Crystal, Symmetry, Theory, Average band spin splitting at the Fermi energy calculated with r2SCAN [meV]
NaPbBi, P-6m2, r²SCAN with spin-orbit coupling, 170
GeSbTe3, "R3m, no. 160", r²SCAN with spin-orbit coupling, 43
AgPtTe3, R3m, r²SCAN with spin-orbit coupling, 142
Hf4SbTe3, "P-6m2, no. 187", r²SCAN with spin-orbit coupling, 89
tantalum molybdenum selenide (TaMoSe4), "Pm, no. 6", r²SCAN with spin-orbit coupling, 145
NaAgBi intermetallic, "P6_3/mmc, no. 194", symmetry alone (an inversion centre), 0.000
Nb2SbH2Te3, "Pm, no. 6", r²SCAN with spin-orbit coupling, 87
BaIrGe3, I4mm, r²SCAN with spin-orbit coupling, 163
LiIr, P-6m2, r²SCAN with spin-orbit coupling, 43
indium tantalum sulfide (In2Ta3S6), "Amm2, no. 38", r²SCAN with spin-orbit coupling, 123
barium palladium germanide (BaPdGe3), "I4mm, no. 107", r²SCAN with spin-orbit coupling, 36
SrHg3Bi intermetallic, "Cm, no. 8", r²SCAN with spin-orbit coupling, 167
ordered ZrTe2.5S0.5, "Pm, no. 6", r²SCAN with spin-orbit coupling, 50
lead tantalum selenide (PbTa2Se4), "Imm2, no. 44", r²SCAN with spin-orbit coupling, 134
TlPbBi intermetallic, "P-6m2, no. 187", r²SCAN with spin-orbit coupling, 183
Ir2Te2IBr, Pmm2, r²SCAN with spin-orbit coupling, 32
LiPt2Pb3 intermetallic, "R3m, no. 160", r²SCAN with spin-orbit coupling, 110